Compound	Theory	Remark	Adatom adsorption energy E_ads (gas-phase atom as zero, negative if bound) [eV]
isolated Co atom adsorbed on Ru(0001) covered by two pseudomorphic Ir overlayers	r2SCAN+rVV10	this method missed its lab check on metal adatoms; the program warned about an electronic state; the added element's arrangement is assumed	-4.273